Calculated properties

| compound | case | theory | Hirshfeld charge on the Al atom [e] | Hirshfeld charge on each silyl ligand [e] |
|---|---|---|---|---|
| gaseous Al(SiH3)3 | name: tris(silyl)aluminium | ωB97X-D3(BJ) | 0.31 | -0.10 |